Compound	Symmetry	System	Theory	Remark	Result
2H-cadmium(II) iodide	P3̄m1	2D sheet, 1 layer thick	LDA	-	IP 6.37 eV
α-stannous oxide	P4/nmm	Mn_Sn defect, 1 in every 16 substituted	HSE06	-	electronic density of states near the Fermi level (within about 0.4 eV) 0.010 states/eV per atom; total magnetic moment per cell 5 Bohr magnetons; largest on-site spin moment 4.298 Bohr magnetons
In₂TeSe	P3m1	neutral V_In defect (site 3 of 4), relative to the pure elements, supercell of 32 atoms	LDA	doubtful: it includes the strain energy of another functional's geometry	E_form 2.01 eV
RbCrF6	R-3	(11-20) surface, 7.5 Å film	BLYP	-	magnetization M 0.12 μB/atom
Y₄Pd₂Ag	R3̄m	-	PET-OMat-S (machine-learned potential)	-	volume 25.0 Å3/atom
Ti₂Cu₃Al₃	Pmmm	In_Al defect (site 2 of 3), 1 in every 12 substituted	r²SCAN	-	substitution energy 0.59 eV
AcMnOTe2	C2/m	neutral Ar interstitial, 30-atom cell	r2SCAN+rVV10	not the ground state	electronic density of states near the Fermi level (within about 0.4 eV) 0.211 states/eV per atom; spin polarization ratio near the Fermi energy 49.19 %; total magnetic moment per cell 24.62 Bohr magnetons; largest on-site spin moment 4.098 Bohr magnetons
WTi₅C₄Si₂	P3m1	Ge_Si defect (next to 6 Ti), 1 in every 8 substituted	r2SCAN+SOC	doubtful: it includes the strain energy of another functional's geometry	substitution energy -0.11 eV
Ta₂Nb₅Rh	I4/mmm	neutral V_Rh defect, supercell of 32 atoms	HSE06	-	electronic density of states near the Fermi level (within about 0.4 eV) 0.727 states/eV per atom
cubic calcium metasilicate perovskite	Pm3̄m	-	DD-r2SCANH	-	calculated maximum bandgap in the neighbourhood of the Fermi energy 7.556 eV; calculated ε(lowest unoccupied) − ε(highest occupied) 7.556 eV
LaRhSn3	I4mm	(100) surface, 7.1 Å film	r²SCAN	-	surface formation energy 0.83 J/m²
Ba₂Mg₄Sn₃Ge	P4̄m2	neutral V_Sn defect (4-fold site), supercell of 30 atoms	r²SCAN	-	average nearest-neighbor outward relaxation at the defect site -0.222 Å; max. displacement of host atoms 0.236 Å